DFT-PBEsol gives a neutral scandium monovacancy (V(Sc)) (15-fold site) in IrSc3O (Cmcm) (calculated in a cell of 30 atoms) a D(E) averaged from about 0.4 eV below to about 0.4 eV above E_F of 0.728 states/eV per atom.
BEEF-vdW predicts that phosphorus at the antimony position (P(Sb)) in Sr3BSbO3 (P63/mmc) (site fraction 1/6) has a calculated maximum gap around the Fermi energy of 2.380 eV and a calculated E_gap (HOMO-LUMO) of 2.380 eV.